the W(C$_6$H$_6$)$_2$/HCOOH process for W, W(C$_6$H$_6$)$_2$(g) + 12 HCOOH(g) → W(s) + 24 CO(g) + 18 H$_2$(g) was studied in CCSD(T) with measured sublimation enthalpies, where its reaction enthalpy at 298 K equals 14.96 eV.

Within HSE06, defect complex V_O + 2 H near the heterointerface of a monoclinic HfO$_2$(001) film on amorphous SiO$_2$ (within monoclinic HfO$_2$, 0.7 Å away from interface no. 1) (remark: one site in one model; a metastable level; the passivant doesn't stay bonded at the defect; its depth differs with its charge; this method missed its lab check) is found to have a transition level above valence band of monoclinic HfO2 (+3/+2) of 1.37 eV.

Within PBEsol, the band of the Si-O stretch of OH bonded to Si (mixed with the bend of OH bonded to Si; motion of the slab's own bonds; the lower in wavenumber of 2 such; one mode per cell) at the reacting site after the step O-H* + SiCl4 → O-SiCl3* + HCl on amorphous SiO$_2$ surface with 4.1 OH groups per nm² (in-plane cell area of 1.5 nm²) (remark: not checked against measurements; one small patch, and a learned potential made the glass; another conformer than in r2SCAN+rVV10; the product may have lower forms; rough, from few k-points) is found to have an infrared intensity (per cell, summed over both in-plane directions) of 410 km/mol.

The ($\mathrm{N_{O}}$ + $\mathrm{Ge_{Y}}$) complex in bixbyite Y$_2$O$_3$ (charge +3, spin 1/2, on the Y site with 6 O at a mean 2.28 Å, about C1 symmetry, nucleus: O with 1 Ge at 1.94 Å and 3 Y at 2.34 to 2.40 Å, 2.87 Å from the atom with the most spin) was studied in HSE06, where its isotropic ¹⁷O hyperfine coupling a equals -7.40 MHz, its axial ¹⁷O hyperfine coupling b (A∥ = a + 2b) equals -3.40 MHz, its quadrupole coupling eQVzz/h of ¹⁷O equals -4.66 MHz, its field-gradient asymmetry η equals 0.28, its net spin on the atom (in its Voronoi cell) equals 0.019 electrons and its net s spin on the atom (in its PAW sphere) equals 0.001 electrons.

Within optB86b-vdW on r2SCAN geometries, $\mathrm{Sc_{Si}}$ in NbSi$_2$ [P6$_2$22] (chemical-potential range limited by precipitation of the pure elements or by vacancies forming spontaneously, without other compounds as competing phases) (remark: not checked against measurements) is found to have a solution energy (Nb-rich, Sc from bulk Sc) of 0.36 eV and a solution energy (Si-rich, Sc from bulk Sc) of 1.16 eV.

the third intermediate in the aqueous cleavage of the Ge-Ge bond of Ge(OH)-Ge at a corner of a ten-atom cage cut from germanium and capped with H, as on a (111) face (a cluster model of germanium) by water (3 further explicit waters, in pure water, associative path; at this point: with the bond broken and a new group on the center) was studied in ωB97M-V/SMD//B3LYP-D4, where its intrinsic atomic orbital charge on the central Ge equals 0.88 e and its intrinsic atomic orbital charge on the leaving Ge equals -0.33 e.

Within PBEsol, a supported Zn_5 cluster on a single layer of WS$_2$ (non-reacted adsorption configuration) (remark: the same calculation in r2SCAN+rVV10 missed its lab check; a larger cell may hold a lower, longer shape) is found to have an energy of the heaped or upright form less the flat-lying form of 0.05 eV.

Within r2SCAN, an O atom (bonded to 2 In and 2 Zn; 3.04 Å from the defect) at an O vacancy with one H 3.5 Å away (charge -1; as H on metal; the missing O was bonded to 1 In and 2 Ga; the metals nearest to the vacant site are In at 1.5 Å, Ga at 1.7 Å, In at 2.6 Å, Ga at 2.9 Å and Ga at 3.2 Å) in a-InGaZnO (In:Ga:Zn = 1:2:1) (remark: such values missed their lab check; a learned potential made the glass; metals trap two of the electrons, and in HSE06 such forms are almost never as stable as charge +1; the sign means little, as η is near 1) is found to have a quadrupole coupling C_Q of ¹⁷O of 1.74 MHz and a field-gradient asymmetry η of 0.98.

adsorbed C$_2$H$_6$ on hydroxylated bixbyite-type In$_2$O$_3$(111), 3.4 bridging OH/nm² (intact molecule, surface coverage 0.56 nm^-2) was studied in r2SCAN+rVV10, where its deformation energy of the surface equals 0.00 eV, its deformation energy of the adsorbate equals 0.01 eV, its interaction energy of the deformed adsorbate and surface equals -0.40 eV and its nonlocal dispersion term of the adsorption energy equals -0.22 eV.

Within HSE06, $\mathrm{Ta_{i}}$ in α-Al$_2$O$_3$ (charge 0, spin 1/2, about C1 symmetry, nucleus: Al with 5 O at 1.78 to 2.06 Å, 2.31 Å from the atom with the most spin) (remark: the isotropic part lacks core polarization) is found to have an isotropic ²⁷Al hyperfine coupling a of -19.7 MHz and an axial ²⁷Al hyperfine coupling b (A∥ = a + 2b) of 0.89 MHz.

Within HSE06 ΔSCF on r2SCAN geometries, a Zn atom (neighbours O at 1.97, 2.04, 2.07 and 2.16 Å; H at 1.73 Å; nearest metal In at 2.99 Å; 1.52 Å from the defect) at an O vacancy holding one H (charge -1; as H on metal; the missing O was bonded to 1 In, 1 Ga and 1 Zn; nearest metals Zn at 1.5 Å, In at 2.1 Å, Ga at 2.5 Å, Zn at 3.3 Å and Zn at 3.4 Å) in a-InGaZnO (In:Ga:Zn = 5:1:3) (remark: not checked against measurements; a learned potential made the glass; it may ionize in a larger cell; metals trap two of the electrons, and in HSE06 such forms are almost never as stable as charge +1; without the cell's charged background, about 0.2 eV higher per unit of positive charge) is found to have a core-level Zn 2p binding-energy shift (relative to its element's mean in the defect-free film) of -0.55 eV.

Within r2SCAN+rVV10, a short-circuited Ru(0001)/ZrO$_2$(111)/Ru(0001) capacitor with a polar Pca2_1 film (6 cation planes thick, hcp Ru strained to fit the film, abrupt single-domain model, polarization counted from cubic fluorite, polarized from bottom to top, with one O vacancy just above cation plane 1 from the bottom (by its place in the cubic fluorite), on a site that is fourfold in the bulk, one per 46 Å², neutral cell, planes counted from the interface that the polarization points away from) (remark: not checked against measurements) is found to have a density of states at the Fermi level in cation plane 1 of 0.10 per eV per cation, a density of states at the Fermi level in cation plane 2 of 0.0059 per eV per cation, a density of states at the Fermi level in cation plane 3 of 0.00037 per eV per cation, a density of states at the Fermi level in cation plane 4 of 0.00035 per eV per cation, a density of states at the Fermi level in cation plane 5 of 0.0061 per eV per cation and a density of states at the Fermi level in cation plane 6 of 0.12 per eV per cation.

An ordered monolayer of the phosphonic acid C11H25O3P (R-PO(OH)2 → RPO3H* + ½ H2, R = undecyl) on bare NiAl(110) (4.33 molecules per nm², 1 per cell) was studied in r2SCAN+rVV10 on rev-vdW-DF2 geometries (remark: this kind of calculation missed its lab check; such changes were mostly too negative), where its change in work function on coating equals -2.01 eV.

Si/Ti-terminated TiSi(210) with one Ti atom 0.8 Å below the surface replaced by Mo (setting with a > c > b) was studied in rev-vdW-DF2 (remark: this method missed its lab check on pure metals), where its substitution energy (Mo taken from solid Mo, Ti returned to solid Ti) equals 0.75 eV and its segregation energy (from the like site 5.1 Å deep, negative if this site is favored) equals -0.20 eV.

dissociative electron ionisation of an isolated Fe(CO)$_3$(PF$_3$) molecule into Fe(CO)$_3$⁺, neutral PF$_3$ and 2 outgoing electrons was studied in B2GP-PLYP-D3(BJ)//ωB97X-D3(BJ) (remark: not checked against measurements; a ground state's spin is unsure; spin-contaminated), where its thermochemical threshold energy at 0 K equals 9.16 eV.

Within r2SCAN, a Ga atom (neighbours O at 1.85, 1.87 and 1.90 Å; H at 1.63 Å; nearest metal Zn at 2.95 Å; 1.63 Å from the defect) at an O vacancy holding one H (charge 0; as H on metal; the missing O was bonded to 3 Ga; nearest metals Ga at 1.9 Å, Ga at 2.0 Å, Ga at 2.4 Å, Zn at 2.9 Å and Zn at 3.4 Å) in a-GaZnO (Ga:Zn = 1:1) (remark: not checked against measurements; a learned potential made the glass; it may ionize in a larger cell; this method's Ga and In couplings were 30 to 70% too small in two measured radicals; the isotropic part lacks core polarization; this form is never the stable one in HSE06) is found to have an isotropic ⁶⁹Ga hyperfine coupling of 1329 MHz, a principal ⁶⁹Ga hyperfine value (smallest in size) of 1299 MHz, a principal ⁶⁹Ga hyperfine value (middle in size) of 1300 MHz and a principal ⁶⁹Ga hyperfine value (largest in size) of 1386 MHz.

The N knock-on in Si$_2$N$_2$O (sinoite structure, axes c < b < a, PKA bonded to 3 Si, 200-atom supercell, 0 K, recoil about 3° off [010] and 26° from the nearest bond direction, impact parameter 0.6 Å to the N atom 2.8 Å ahead, single trajectory at 27.1 eV PKA energy) was studied in r2SCAN molecular dynamics, where its kinetic energy of the struck atom (at 2.33 fs) equals 22.22 eV, its kinetic energy of the struck atom (at 3.51 fs) equals 15.79 eV, its kinetic energy of the struck atom (at 5.45 fs) equals 9.04 eV, its kinetic energy of the struck atom (at 8.03 fs) equals 10.22 eV, its kinetic energy of the struck atom (at 11.82 fs) equals 7.42 eV and its kinetic energy of the struck atom (at 17.12 fs) equals 5.21 eV.

Within PW6B95-D3(BJ)//ωB97X-D3(BJ), the reactant complex of the gas-phase protolysis Sc(Me-amd)Cp2 + CH3OH → Sc(CH3O)Cp2 + HMe-amd (singlet; HMe-amd: N,N'-dimethylacetamidine, Me-amd: N,N'-dimethylacetamidinate) (remark: not checked against measurements) is found to have an enthalpy at 298 K relative to the separated reactants of -23.9 kJ/mol.

monolayer ZrSSe on monolayer GaSe, Se-Zr-S from the bottom, in AbbA AcB stacking (atomic planes listed from the bottom, A/B/C for anions, layers strained to share one in-plane unit cell) was studied in rev-vdW-DF2 (remark: not checked against measurements; sensitive to the choice of valence shells), where its energy relative to AbbA BaC stacking equals 61.06 meV per unit cell and its interlayer spacing between the facing atomic planes equals 3.721 Å.

gaseous Zr(OtBu) (name: (tert-butoxo)zirconium) was studied in G0W0@ωB97X-D3(BJ)//ωB97X-D3(BJ) (remark: not checked against measurements), where its binding energy of occupied level 7 (counted from the highest, with levels of like energy grouped) equals 13.6 eV, its binding energy of occupied level 8 (counted from the highest, with levels of like energy grouped) equals 14.3 eV, its binding energy of occupied level 9 (counted from the highest, with levels of like energy grouped) equals 15.7 eV, its binding energy of occupied level 10 (counted from the highest, with levels of like energy grouped) equals 16.2 eV, its binding energy of occupied level 11 (counted from the highest, with levels of like energy grouped) equals 18.6 eV and its binding energy of occupied level 12 (counted from the highest, with levels of like energy grouped) equals 22.7 eV.

Within HSE06, the ($\mathrm{Mg_{Ga}}$ + $\mathrm{Cl_{O}}$) complex in beta-Ga$_2$O$_3$ [C2/m] (charge +1, spin 1/2, on the O site with 3 Ga at a mean 1.91 Å and the Ga site with 6 O at a mean 2.00 Å, about C1 symmetry, nucleus: Cl with 2 Ga at 2.24 to 2.40 Å and 1 Mg at 2.40 Å, part of the defect, 3.14 Å from the atom with the most spin) (remark: the isotropic part lacks core polarization; in a test radical the isotropic part was over 25% off the all-electron value) is found to have an isotropic ³⁵Cl hyperfine coupling a of -0.95 MHz and an axial ³⁵Cl hyperfine coupling b (A∥ = a + 2b) of 0.17 MHz.

The ($\mathrm{H_{i}}$ + $\mathrm{Cl_{Te}}$) complex in ZnTe (charge 0, C2v symmetry, local vibrational mode: the highest of 4, an asymmetric Zn-H-Zn stretch) was studied in PBEsol at r2SCAN's lattice (remark: rough, as the stretch pulls hard on its neighbours), where its harmonic wavenumber (64-site cell, one k-point) equals 1417 cm-1.

F⁻ attack on the Si-Si bond of SiH$_3$-SiH$_3$ in aqueous solution (silicon cluster model) (6 extra explicit H2O, [etchant] = 1 M, associative pathway) was studied in PBE0-D3(BJ)/SMD//B3LYP-D4 (remark: this method missed its lab check), where its Gibbs energy of the reactant complex relative to the separated reactants (25 °C) equals 22.1 kJ/mol, its Gibbs energy of the first transition state relative to the separated reactants (Si-F forms, 25 °C) equals 60.9 kJ/mol, its Gibbs energy of the first intermediate relative to the separated reactants (adduct, 25 °C) equals 52.9 kJ/mol, its Gibbs energy of the second intermediate relative to the separated reactants (with the bond broken and a new group on the center, 25 °C) equals 89.2 kJ/mol, its Gibbs energy of the third intermediate relative to the separated reactants (with the bond broken and a new group on the center, 25 °C) equals 86.3 kJ/mol and its Gibbs energy of the product complex relative to the separated reactants (25 °C) equals -24.6 kJ/mol.

Interstitial Ar in InAlP2 [P-4m2] was studied in r2SCAN with HSE06 band edges (remark: the carriers may be the host's own; a lower state may be missing), where its transition level above valence band (+2/0) equals 0.56 eV and its transition level below conduction band (+2/0) equals 1.70 eV.

Within r2SCAN+rVV10//rev-vdW-DF2, SiHCl$_3$ on the Si-terminated IrSi(011) surface (axes b < a < c) with a precoverage of 19.1 Ir per nm² (in-plane cell area 1.57 nm²) (remark: the same calculation in rev-vdW-DF2 missed its lab check on clean surfaces; the surface itself rearranges; it may split as it lands) is found to have an adsorption energy (negative if bound) of -0.87 eV.

the gas-phase dissociation As(SMe)3⁻ → As(SMe)2⁻ + SMe was studied in ωB97M-V//ωB97X-D3(BJ) (remark: not checked against measurements), where its dissociation energy at 0 K equals 1.09 eV.

Within PBEsol, Si3N4 [P31c] (α-Si3N4-type structure, in tension along [2-1-10], other stresses relaxed) is found to have a true tensile stress (at 1% tensile strain) of 3.32 GPa, a true tensile stress (at 2.5% tensile strain) of 8.26 GPa, a true tensile stress (at 5% tensile strain) of 16.3 GPa, a true tensile stress (at 7.5% tensile strain) of 24.0 GPa, a true tensile stress (at 10% tensile strain) of 31.2 GPa and a true tensile stress (at 12.5% tensile strain) of 37.7 GPa.

Within PBEsol on HSE06 geometries, the ($\mathrm{Zr_{La}}$ + $\mathrm{F_{O}}$) complex in hexagonal La$_2$O$_3$ [P-3m1] (charge +1, spin 1/2, on the O site with 6 La at a mean 2.73 Å, about C1 symmetry, nucleus: O with 1 Zr at 2.14 Å and 3 La at 2.31 to 2.37 Å, 2.14 Å from the atom with the most spin) (remark: the sign means little, as η is near 1) is found to have a quadrupole coupling eQVzz/h of ¹⁷O of 1.02 MHz.

Within LAK on r2SCAN geometries, a Ga atom (bonded to 4 O; 3.07 Å from the defect) at interstitial H (charge +1; as a hydroxyl; nearest metals Ga at 2.3 Å, Ga at 2.4 Å, Ga at 2.6 Å, Zn at 2.6 Å and Ga at 3.1 Å) in a-GaZnO (Ga:Zn = 5:1) (remark: such values missed their lab check; a learned potential made the glass; the sign means little, as η is near 1) is found to have a quadrupole coupling C_Q of ⁷¹Ga of -9.5 MHz.

Within r2SCAN, an O atom (bonded to 1 In and 2 Ga; 3.40 Å from the defect) at an O vacancy holding two H (charge +2; as one H on metal and a hydroxyl; the missing O was bonded to 3 Ga; nearest metals Ga at 1.8 Å, Ga at 2.3 Å, Ga at 2.7 Å, Ga at 3.0 Å and Ga at 3.0 Å) in amorphous In-Ga oxide (In:Ga = 1:2) (remark: such values missed their lab check; a learned potential made the glass) is found to have a quadrupole coupling C_Q of ¹⁷O of 5.48 MHz and a field-gradient asymmetry η of 0.29.

Within r2SCAN-D4//ωB97X-D3(BJ), the gas-phase dissociative ionization e⁻ + Y(NEtMe)2(OH) → Y(NEtMe)(OH)⁺ (rearranged) + NEtMe + 2 e⁻ (remark: not checked against measurements) is found to have a thermochemical threshold energy at 0 K of 8.39 eV.

Within rev-vdW-DF2, the band of the Si-H stretch of SiH bonded to three Ge (one mode per cell) at the reacting site before the step Si-H* + Hf(NEtMe)4 → Si-Hf(NEtMe)3* + HNEtMe on H:Si$_{0.5}$Ge$_{0.5}$(100)-2×1 with both atoms of every dimer singly H-terminated (in-plane cell area of 1.2 nm²) (remark: one random arrangement of the alloy) is found to have a mean length of the stretching bonds of 1.505 Å.